[r²SCAN] Ca2Ni12P7 (space group P-6): high-energy cut-off of the phonon spectrum = 53 meV
[HSE06+SOC] ordered Bi2Se1.5S1.5 (space group No. 26), p-type transport: largest ratio of power factor to scattering time at 300 K = 4.8 ×10¹⁰ W/(m K² s), largest ratio of power factor to scattering time at 600 K = 10 ×10¹⁰ W/(m K² s), largest ratio of power factor to scattering time at 900 K = 20 ×10¹⁰ W/(m K² s)
[r2SCAN+SOC] CdGaAsS (space group R3m), holes (remark: The undoped crystal's own electrons and holes change the coefficient by 10 μV/K or more up to 10¹⁸ per cm³ at 900 K, and the second set's often at heavier doping and lower temperature too. Those values hang on the gap, and on giving electrons and holes the same relaxation time. r2SCAN usually makes a gap too narrow. HSE06 gives these bands a gap of 1.30 eV): largest ratio of power factor to scattering time at 300 K with a thermopower of at least 100 μV/K in magnitude = 4.9 ×10¹⁰ W/(m K² s)
[r²SCAN] Ca3Ta2O8 (space group No. 88), T = 600 K: median mean free path of heat carriers = 8.3 nm, median speed of heat-carrying phonons = 3.0 km/s, median lifetime of heat-carrying phonons = 2.4 ps
[r2SCAN+SOC] PbSn3Te4 (space group No. 65) (remark: The undoped crystal's own electrons and holes change the coefficient by 10 μV/K or more up to 10¹⁸ per cm³ at 300 K, up to 10¹⁹ at 600 K and up to 10²⁰ at 900 K, and the second set's often at heavier doping and lower temperature too. Those values hang on the gap, and on giving electrons and holes the same relaxation time. r2SCAN usually makes a gap too narrow. HSE06 gives these bands a gap of 0.05 eV): intrinsic σ/τ at 300 K = 0.98 ×10¹⁸ per Ω m s, intrinsic σ/τ at 600 K = 3.1 ×10¹⁸ per Ω m s, intrinsic σ/τ at 900 K = 7.4 ×10¹⁸ per Ω m s
[r2SCAN+rVV10 and r2SCAN] TlSbP2Se6 (space group P21): C44 = 18.2 GPa, C55 = 13.6 GPa, C66 = 10.8 GPa, C15 = 2.8 GPa, C25 = -0.3 GPa, C35 = 1.1 GPa
[r2SCAN+rVV10] ordered In0.5Ga0.5Sb (space group No. 122): mean coefficient of linear thermal expansion at 1000 K = 6.7 ×10⁻⁶ K⁻¹, mean coefficient of linear thermal expansion at 1300 K = 6.7 ×10⁻⁶ K⁻¹
[r2SCAN+SOC] ScRhSi2 (space group No. 62), conduction-band electrons (remark: The undoped crystal's own electrons and holes change the coefficient by 10 μV/K or more up to 10²¹ per cm³ at 300 K, up to 10²¹ at 600 K and up to 10²¹ at 900 K, and the second set's often at heavier doping and lower temperature too. Those values, of which some even have their sign reversed, hang on the overlap, and on giving electrons and holes the same relaxation time. HSE06 gives these bands no gap): S (600 K, doping 1e+18 cm⁻³) = 6 μV K⁻¹, S (600 K, doping 1e+19 cm⁻³) = 6 μV K⁻¹, S (600 K, doping 1e+20 cm⁻³) = 7 μV K⁻¹, S (600 K, doping 1e+21 cm⁻³) = 10 μV K⁻¹